First-principles data

Formula & Case & Method & Remark & Result \\
\hline
SiO$_{2}$(101) (α-cristobalite, OSiMe3: 2.4 nm⁻², OH: 2.4 nm⁻²) & C atom (in a molecule with no bond to the surface; bonded to 3 H and C; one of 2 alike) of intact adsorbed iPrOH, surface coverage 0.61 nm⁻² & r²SCAN+rVV10 & one of several forms of this termination & bond distance R(C–H) 1.09 Å; C–C bond length 1.51 Å; z − z(top heavy atom of the adsorbate-free surface) -0.1 Å \\
(2×1)-reconstructed Si(100) surface with each dimer atom capped by one F & C atom (bonded to H and 2 C; one of 3 alike) of intact adsorbed pyridine, surface coverage 0.85 nm⁻² & r²SCAN+rVV10 & at best metastable, as a reacted form is lower & bond distance R(C–H) 1.08 Å; shortest C–C bond length 1.38 Å; longest C-C bond distance 1.39 Å; z − z(top heavy atom of the adsorbate-free surface) 2.4 Å \\
Ir(111) (clean surface) & C atom (bonded to H, 2 C and Mg; one of 4 alike) of intact adsorbed MgCp2, surface coverage 0.98 nm⁻² & r²SCAN+rVV10 & partly dissociated, with a bond stretched by over 18% & bond distance R(C–H) 1.08 Å; shortest C–C bond length 1.37 Å; longest C-C bond distance 1.46 Å; bond distance R(C–Mg) 2.54 Å; z − z(top heavy atom of the adsorbate-free surface) 4.1 Å \\
Ru(0001) surface with a 1/4 ML p(2×2) oxygen adlayer in hcp hollow sites & C atom (in C9H15Pt; bonded to H, 2 C and Pt; one of 4 alike) of the adsorbed product of the step Pt(MeCp)Me3 → C9H15Pt* + H* (Pt(MeCp)Me3 dissociates at a C-H bond of the ring's methyl), surface coverage 0.99 nm⁻² & r²SCAN+rVV10 & the product may have lower forms & bond distance R(C–H) 1.08 Å; shortest C–C bond length 1.41 Å; longest C-C bond distance 1.43 Å; bond distance R(C–Pt) 2.33 Å; z − z(top heavy atom of the adsorbate-free surface) 2.3 Å \\